Calculated properties

Task: estimate the rev-vdW-DF2 result for SiH2OC(CH3)(CHC(CH3)(O)) adsorbed on the Ru (10-11) facet (remark: some starts fell apart, so it may be short-lived).
Answer: closest C(ads)–Ru(surf) contact 2.16 Å, closest O(ads)–Ru(surf) contact 2.13 Å, closest Si(ads)–Ru(surf) contact 2.39 Å, closest H(ads)–Ru(surf) contact 1.76 Å, maximum C-C bond length within the adsorbate 1.52 Å and longest C-O bond length in the adsorbate 1.41 Å